First-principles data

compound	symmetry	case	theory	remark	result
Ga₆P₃As₂Sb	P3m1	-	LAK	doubtful: it includes the strain energy of another functional's geometry	energy of formation -0.42 eV per atom
K2PbHfTe4	P2/m	-	HSE	-	calculated band gap 0.91 eV
Al₂B₃N₅	R3m	biaxially strained by -1.5% in the (0001) plane	r²SCAN	without LO-TO splitting	top optical phonon 1236 cm⁻¹
In₆AlN₆Sb	R3m	-	MACE-MPA-0 (machine-learned potential)	-	bulk modulus 56 GPa
Sn₂TiSe₆	C2/m	-	HSE	doubtful: it includes the strain energy of another functional's geometry	energy of formation -0.59 eV per atom
ordered In₀.₅Al₀.₂₅Ga₀.₂₅Te₀.₂₅Se₀.₇₅	Cm	-	MS0	-	hole mass (harmonic mean over directions) 0.600 m_e
W₂Ta₃	C2/m	constrained to the Nb₂Ta₃ lattice	GGA-PBEsol	without LO-TO splitting	top optical phonon 163 cm⁻¹
SnGe₄Si₇	P3m1	-	HISS	-	volume 21.7 Å³ per atom